[r2SCAN+rVV10] scandium-doped wurtzite GaN (12.5% of cation sites), stress-free, one quasi-random Ga42Sc6N48 cell, single domain: clamped-ion piezoelectric constant e33 = -0.89 C/m², internal-strain part of the piezoelectric constant e33 = 1.98 C/m², clamped-ion elastic constant C33 = 421 GPa
[r2SCAN+rVV10] wurtzite AlN co-doped with Mg (16.7% of cation sites) and Hf (16.7% of cation sites), (0001) film at -2% biaxial strain, one quasi-random Al32Mg8Hf8N48 cell, single domain: clamped-ion piezoelectric constant e33 = -0.57 C/m², internal-strain part of the piezoelectric constant e33 = 2.34 C/m², clamped-ion elastic constant C33 = 430 GPa
[r2SCAN+rVV10] Hf0.5Zr0.5O2 (polar orthorhombic Pca2₁) doped with Er on 12.5% of the cation sublattice and charge-balanced by vacancies on 3.12% of O sites, stress-free, one quasi-random Hf14Zr14Er4O62 cell, single domain, axis 1 the long one and 3 along the polarization as counted from fluorite (remark: functionals disagree widely): clamped-ion piezoelectric constant e33 = 0.50 C/m², internal-strain part of the piezoelectric constant e33 = -1.22 C/m²
[r2SCAN+rVV10] wz-AlN with Sc on 25% of all cation sites, ordered into alternate cation layers along c, stress-free, Al36Sc12N48 cell, single domain: clamped-ion piezoelectric constant e33 = -0.52 C/m², internal-strain part of the piezoelectric constant e33 = 2.38 C/m², clamped-ion elastic constant C33 = 391 GPa
[r2SCAN+rVV10] ZrO2 (polar orthorhombic Pca2₁) doped with La on 12.5% of the cation sublattice and charge-balanced by vacancies on 3.12% of O sites, stress-free, one quasi-random Zr28La4O62 cell, single domain, axis 1 the long one and 3 along the polarization as counted from fluorite (remark: the polar phase is strongly distorted; functionals disagree widely): clamped-ion piezoelectric constant e33 = 0.42 C/m², internal-strain part of the piezoelectric constant e33 = -0.92 C/m²
[r2SCAN+rVV10] wurtzite ZnO with Ca on 8.33% of the cation sites, (0001) film at +3% biaxial strain, one quasi-random Zn44Ca4O48 cell, single domain: clamped-ion piezoelectric constant e33 = -0.52 C/m², internal-strain part of the piezoelectric constant e33 = 2.51 C/m², clamped-ion elastic constant C33 = 252 GPa
[r2SCAN+rVV10] wurtzite AlN co-doped with Ca (8.33% of cation sites) and Ti (8.33% of cation sites), (0001) film at +3% biaxial strain, one quasi-random Al40Ca4Ti4N48 cell, single domain: clamped-ion piezoelectric constant e33 = -0.33 C/m², internal-strain part of the piezoelectric constant e33 = 2.80 C/m², clamped-ion elastic constant C33 = 375 GPa
[r2SCAN+rVV10] Lu/Ta co-substituted Pca2₁ ZrO2 (Lu on 6.25% of cation sites, Ta on 6.25% of cation sites), stress-free, one quasi-random Zr28Lu2Ta2O64 cell, single domain, axis 1 the long one and 3 along the polarization as counted from fluorite: clamped-ion piezoelectric constant e33 = 0.66 C/m², internal-strain part of the piezoelectric constant e33 = -2.29 C/m², clamped-ion elastic constant C33 = 424 GPa
[r2SCAN+rVV10] scandium-doped wurtzite AlN (45.8% of cation sites), stress-free, one quasi-random Al26Sc22N48 cell, single domain (remark: functionals disagree widely): clamped-ion piezoelectric constant e33 = -0.45 C/m², internal-strain part of the piezoelectric constant e33 = 3.80 C/m²
[r2SCAN+rVV10] wurtzite GaN with Ca on 8.33% of the cation sites and Zr on 8.33% of the cation sites, (0001) film at 0% biaxial strain, one quasi-random Ga40Ca4Zr4N48 cell, single domain: clamped-ion piezoelectric constant e33 = -0.86 C/m², internal-strain part of the piezoelectric constant e33 = 1.99 C/m², clamped-ion elastic constant C33 = 400 GPa
[r2SCAN+rVV10] wurtzite AlN co-doped with Mg (8.33% of cation sites) and Ti (8.33% of cation sites), (0001) film at -3% biaxial strain, one quasi-random Al40Mg4Ti4N48 cell, single domain: clamped-ion piezoelectric constant e33 = -0.64 C/m², internal-strain part of the piezoelectric constant e33 = 1.82 C/m², clamped-ion elastic constant C33 = 497 GPa
[r2SCAN+rVV10] wurtzite GaN with Li on 8.33% of the cation sites and Hf on 16.7% of the cation sites, stress-free, one quasi-random Ga36Hf8Li4N48 cell, single domain: clamped-ion piezoelectric constant e33 = -0.83 C/m², internal-strain part of the piezoelectric constant e33 = 2.43 C/m², clamped-ion elastic constant C33 = 405 GPa